First-principles data

1. orthorhombic NbRh [Pmma], Fe dopant on a Rh site (site 1 of 2), 1 out of 12: PBEsol DOS near E_F (about ±0.4 eV) 0.921 states/eV per atom
2. tetragonal Br2Cl4K2W [I4/m]: PBEsol (remark: doubtful: the cells may be in different spin or electronic states, so their differences needn't come from the stated change) DOS near E_F (about ±0.4 eV) 0.793 states/eV per atom
3. rhombohedral C4N3OZr8 [R-3m], neutral vacant Zr site (next to 3 C and 3 N), 32-atom simulation cell: PBEsol DOS near E_F (about ±0.4 eV) 0.236 states/eV per atom
4. hexagonal CrO2Sn [P63/mmc], Sb dopant on a Sn site, 1 out of 8: PBEsol DOS near E_F (about ±0.4 eV) 0.183 states/eV per atom, spin polarization around the Fermi energy 40.17 %, total magnetic moment per cell 23.61 Bohr magnetons, maximum spin magnetic moment on a single atom 2.559 Bohr magnetons
5. cubic Ga4Mn [Im-3m], Al dopant on a Mn site, 1 out of 8: r2SCAN+rVV10 DOS near E_F (about ±0.4 eV) 0.327 states/eV per atom, spin polarization around the Fermi energy 3.17 %, maximum spin magnetic moment on a single atom 2.051 Bohr magnetons
6. triclinic PtSe8Sn2Ti [P1], neutral vacant Se site (site 7 of 8), 24-atom simulation cell: HSEsol DOS near E_F (about ±0.4 eV) 0.208 states/eV per atom
7. trigonal C3Nb4TaV [P3m1]: r2SCAN+SOC DOS near E_F (about ±0.4 eV) 0.410 states/eV per atom
8. Pd3PtNi6 [Pm]: MS1 DOS near E_F (about ±0.4 eV) 0.602 states/eV per atom, spin polarization around the Fermi energy -41.51 %, maximum spin magnetic moment on a single atom 1.128 Bohr magnetons
9. monoclinic Pd2Sc3Zn7 [C2/m]: HSEsol DOS near E_F (about ±0.4 eV) 0.531 states/eV per atom
10. B2 MnPd [Pm-3m]: PBEsol DOS near E_F (about ±0.4 eV) 0.646 states/eV per atom, maximum spin magnetic moment on a single atom 3.846 Bohr magnetons [measured: MnPd (P4/mmm): ordered moment = 4.4 μB (for Mn, neutron diffraction)]
11. cubic Al [Fm-3m]: HSE06 DOS near E_F (about ±0.4 eV) 0.342 states/eV per atom
12. tetragonal ordered Mg1.5Zn0.5In [P4/mmm], neutral Mg-on-In antisite, 24-atom simulation cell: HSE06 DOS near E_F (about ±0.4 eV) 0.326 states/eV per atom
13. Sr3NbTi2O9 [P-3m1], S substituting for O (next to 2 Ti), 1 in 27: r2SCAN DOS near E_F (about ±0.4 eV) 0.197 states/eV per atom
14. trigonal In3La9N2 [P-3m1], neutral C interstitial defect, 28-atom simulation cell: optB88-vdW DOS near E_F (about ±0.4 eV) 0.692 states/eV per atom
15. TiO [P-62m], Cr substituting for Ti (3-fold site), 1 in 18: r2SCAN DOS near E_F (about ±0.4 eV) 0.230 states/eV per atom, spin polarization around the Fermi energy 28.12 %, total magnetic moment per cell 2.261 Bohr magnetons
16. orthorhombic AgPt5Zn6 [Cmmm]: rev-vdW-DF2 DOS near E_F (about ±0.4 eV) 0.225 states/eV per atom
17. hexagonal BCaPt3 [P-6m2], neutral H interstitial defect, 30-atom simulation cell: HSE06 DOS near E_F (about ±0.4 eV) 0.168 states/eV per atom
18. hexagonal Mg2Rh [P-62m], Ag dopant on a Mg site (12-fold site), 1 out of 18: LDA DOS near E_F (about ±0.4 eV) 0.373 states/eV per atom
19. orthorhombic BaIr2Sn2 [Cmme], Rh dopant on an Ir site (4-fold site), 1 out of 12: HSE06 DOS near E_F (about ±0.4 eV) 0.465 states/eV per atom
20. monoclinic BaPt3 [C2/m]: r2SCAN DOS near E_F (about ±0.4 eV) 0.530 states/eV per atom
21. orthorhombic ordered Ta0.0625Nb0.9375 [Cmmm], neutral O interstitial defect, 32-atom simulation cell: HSE06 DOS near E_F (about ±0.4 eV) 0.998 states/eV per atom
22. A15 PtTi3, As dopant on a Ti site, 1 out of 24: PBEsol DOS near E_F (about ±0.4 eV) 1.126 states/eV per atom
23. rhombohedral Cu3NiSe3Te [R3m]: revTPSS DOS near E_F (about ±0.4 eV) 0.771 states/eV per atom
24. ZrTi6N7 [R-3m]: SOGGA DOS near E_F (about ±0.4 eV) 0.398 states/eV per atom
25. monoclinic CaN6Zr5 [C2/m]: LDA DOS near E_F (about ±0.4 eV) 0.271 states/eV per atom
26. orthorhombic Mo5Nb2Ta [Fmmm]: vdW-DF-cx DOS near E_F (about ±0.4 eV) 0.599 states/eV per atom
27. trigonal MoNb2Se2Te4 [P3m1]: HSEsol DOS near E_F (about ±0.4 eV) 0.487 states/eV per atom
28. A15 Nb3Ga [Pm-3n]: PBEsol DOS near E_F (about ±0.4 eV) 1.269 states/eV per atom
29. tetragonal CaIn5Pt [P4/mmm], Cd dopant on an In site (11-fold site), 1 out of 20: r2SCAN DOS near E_F (about ±0.4 eV) 0.308 states/eV per atom
30. monoclinic AsGe29Sn12 [Cm]: r2SCAN DOS near E_F (about ±0.4 eV) 0.117 states/eV per atom
31. trigonal Ag2CoCu [P3m1]: r2SCAN DOS near E_F (about ±0.4 eV) 0.480 states/eV per atom, spin polarization around the Fermi energy -45.03 %, maximum spin magnetic moment on a single atom 2.056 Bohr magnetons
32. L10 NiPt [P4/mmm], Ru substituting for Pt, 1 in 16: PBEsol DOS near E_F (about ±0.4 eV) 1.598 states/eV per atom, spin polarization around the Fermi energy -18.81 %, total magnetic moment per cell 11.63 Bohr magnetons, maximum spin magnetic moment on a single atom 0.540 Bohr magnetons